First-principles data

[DFT (r2SCAN)] ZrY₂CaAs₄ (P2/m): cell parameter a = 6.999 Å, lattice constant b = 4.055 Å, lattice parameter c = 7.074 Å
[DFT (r2SCAN)] In₂AgAu₈ (Immm): cell parameter a = 4.030 Å, lattice constant b = 8.629 Å, lattice parameter c = 12.00 Å
[DFT-PBEsol] Nb₄Ta₂As₃P₃ (Cm), Si_P (next to 5 Nb and 1 Ta), 1-in-9 replacement: density of states within about 0.4 eV of the Fermi energy = 0.302 states/eV per atom
[DFT (r2SCAN)] Cu₂NiSr (R3m), V_Ni⁰, 32 atoms/cell: density of states within about 0.4 eV of the Fermi energy = 0.485 states/eV per atom